First-principles data

## perovskite BaTiO₃ with 5 Ti replaced by Sn in a supercell of 8 formula units, single quasirandom configuration, fully relaxed at zero pressure
r²SCAN+rVV10 results
remark: not checked against measurements
total energy minus the combined energy of 0.375 BaTiO₃ and 0.625 BaSnO₃, each in the perovskite structure: -3.0 meV per formula unit